crystal	symmetry	theory	volume per atom [A^3/atom]
Ta3W2	I4/mmm	r2SCAN meta-GGA	17.1
CaV$_2$Ga$_4$	I4/mmm	r2SCAN meta-GGA	16.8
La2Co4GaAl	P-3m1	r2SCAN meta-GGA	19.6
Ca5Pd2Ge	I4/mcm	r2SCAN meta-GGA	26.5
Ca4SbNSe	Cmcm	r²SCAN+rVV10	24.4
IrV$_5$Te$_{12}$	Cm	r²SCAN+rVV10	26.1
Tl$_4$Ba$_3$O$_9$	R3	r2SCAN meta-GGA	17.0
SrRuGa$_2$	R$\bar{3}$m	r2SCAN meta-GGA	21.9
La$_8$GeAs$_3$Se$_4$	R$\bar{3}$m	r²SCAN+rVV10	29.0
LiV2Se4	C2/m	r2SCAN meta-GGA	20.3
Mg$_2$Ni$_3$Ge$_2$	Pmma	r2SCAN meta-GGA	14.8
LaBiF6	Amm2	r2SCAN meta-GGA	13.9
Co$_5$FeO$_{12}$	C2/m	r²SCAN+U+rVV10	9.9
Au$_8$AlSn$_2$	C2/m	r2SCAN meta-GGA	19.7
LaIrAl4Si2	P4/mmm	r2SCAN meta-GGA	18.3
BaMg5Sb4	P-3m1	r²SCAN+rVV10	29.0